AlB2-type MgB2 (P6/mmm), Br substituting for B, 1 in 48 by DFT (PBEsol) -> substitutional energy 2.87 eV
cubic perovskite SrFeO$_3$ (Pm$\bar{3}$m), Rh atom occupying a Sr lattice site, 1 in 7 by r²SCAN+rVV10 (remark: doubtful: it includes the strain energy of another functional's geometry) -> substitutional energy 7.63 eV
hexagonal YSi$_2$, Mg atom occupying an Y lattice site, 1 in 8 by r2SCAN meta-GGA -> substitutional energy 2.81 eV
Ge6Si5C (Pm), As substituting for Ge (site 2 of 6), 1 in 12 by DFT-LDA (remark: doubtful: it includes the strain energy of another functional's geometry) -> substitutional energy 0.16 eV
cubic Cu$_3$TaTe$_4$ (P$\bar{4}$3m), Bi atom occupying a Te lattice site, 1 in 16 by r2SCAN meta-GGA -> substitutional energy 1.92 eV
trigonal CdHgTe$_2$ (P3m1), Au atom occupying a Hg lattice site (site 2 of 2), 1 in 8 by r²SCAN+D3(BJ) -> substitutional energy 0.75 eV
L12 NbRu$_3$, Zn atom occupying a Nb lattice site, 1 in 8 by r²SCAN+SOC -> substitutional energy 1.86 eV
hexagonal Hf$_5$Sn$_4$ (P6$_3$/mcm), Ga atom occupying a Sn lattice site (8-fold site), 1 in 16 by HSE06 hybrid DFT (remark: doubtful: it includes the strain energy of another functional's geometry) -> substitutional energy -0.77 eV
Pt2CuS4 (P-1), I substituting for S (next to 2 Cu and 2 Pt), 1 in 24 by r2SCAN meta-GGA -> substitutional energy 1.09 eV
cubic La$_6$Sn$_2$NO (Fm$\bar{3}$m), Ga atom occupying a Sn lattice site, 1 in 8 by DFT (PBEsol) (remark: doubtful) -> substitutional energy 0.95 eV
tetragonal SrGa$_6$ (P4/mmm), Si atom occupying a Ga lattice site (3-fold site), 1 in 24 by DFT (PBEsol) -> substitutional energy 0.45 eV
monoclinic MoRh$_4$ (C2/m), W atom occupying a Mo lattice site, 1 in 6 by PET-OMat-S (machine-learned potential) -> substitutional energy -0.04 eV
tetragonal Cu$_2$ZnSnSe$_4$ (I$\bar{4}$2m), Hf atom occupying a Sn lattice site, 1 in 5 by r2SCAN meta-GGA -> substitutional energy -2.23 eV
orthorhombic FeAl$_6$ (Cmcm), Co atom occupying an Al lattice site (site 3 of 3), 1 in 24 by r²SCAN+rVV10 -> substitutional energy 0.44 eV
Ti2Al2Hf2C5 (R-3m), O substituting for C (5-fold site), 1 in 15 by HSE06 hybrid DFT -> substitutional energy -3.69 eV
hexagonal delafossite ScCuO$_2$, La atom occupying a Sc lattice site, 1 in 8 by r2SCAN meta-GGA (remark: doubtful: two programs disagree under PBEsol) -> substitutional energy 1.55 eV
orthorhombic CuPS (Pnma), Se atom occupying a P lattice site, 1 in 8 by r²SCAN+SOC (remark: doubtful: it includes the strain energy of another functional's geometry) -> substitutional energy 1.24 eV
monoclinic Al$_2$B$_5$N$_7$ (C2), Pb atom occupying an Al lattice site, 1 in 6 by PET-OMat-S (machine-learned potential) -> substitutional energy 8.30 eV
monoclinic Ta$_2$W$_3$S$_5$Se$_5$ (Cm), Te atom occupying a Se lattice site (site 1 of 5), 1 in 15 by vdW-DF-cx (remark: doubtful: it includes the strain energy of another functional's geometry) -> substitutional energy 0.93 eV
tetragonal PtAg$_8$ (I4/mmm), Li atom occupying an Ag lattice site (next to 10 Ag and 2 Pt), 1 in 24 by HSE06 hybrid DFT -> substitutional energy -0.69 eV
cubic TaCo$_2$Al (Fm$\bar{3}$m), Ni atom occupying an Al lattice site, 1 in 8 by r2SCAN meta-GGA (remark: doubtful) -> substitutional energy 2.07 eV
Sn5Ge3Si4 (P3m1), O substituting for Ge (next to 3 Ge and 1 Sn), 1 in 9 by GAM -> substitutional energy -0.09 eV
trigonal Ge$_2$BiInTe$_5$ (P3m1), Pb atom occupying an In lattice site, 1 in 4 by DFT-LDA (remark: doubtful: it includes the strain energy of another functional's geometry) -> substitutional energy 0.11 eV
YCu4Ga (Cmmm), In substituting for Ga, 1 in 6 by PET-OMat-S (machine-learned potential) -> substitutional energy 0.65 eV
triclinic IrTe$_2$, Sb atom occupying a Te lattice site (site 3 of 5), 1 in 30 by HSE06 hybrid DFT (remark: doubtful: it includes the strain energy of another functional's geometry) -> substitutional energy 0.31 eV
tetragonal KNaLaNbO$_5$ (P4/nmm), Mo atom occupying a Nb lattice site, 1 in 4 by MS1 (remark: doubtful: it includes the strain energy of another functional's geometry) -> substitutional energy 3.18 eV
monoclinic YSc$_3$In$_3$N$_7$ (Cm), Sn atom occupying an In lattice site (site 2 of 3), 1 in 9 by r2SCAN meta-GGA -> substitutional energy 1.37 eV
cubic K$_2$NaIrH$_6$ (Fm$\bar{3}$m), Pt atom occupying an Ir lattice site, 1 in 4 by BLYP (remark: doubtful: it includes the strain energy of another functional's geometry) -> substitutional energy 1.17 eV
La2Pt3Zn2 (P21/m), Au substituting for Zn, 1 in 8 by PET-OMAD-S (machine-learned potential) -> substitutional energy 0.24 eV
monoclinic ZrTiSn$_2$S$_8$ (P2/m), P atom occupying a S lattice site (next to 2 Sn and 1 Ti), 1 in 16 by r²SCAN+D3(BJ) -> substitutional energy 2.34 eV
alpha-PbO2 (Pbcn), Bi substituting for Pb, 1 in 8 by PET-OMat-S (machine-learned potential) -> substitutional energy -0.59 eV
hexagonal Nb$_6$CN$_5$ (P$\bar{6}$m2), Sn atom occupying a Nb lattice site (site 1 of 3), 1 in 24 by PET-OMat-S (machine-learned potential) -> substitutional energy 4.51 eV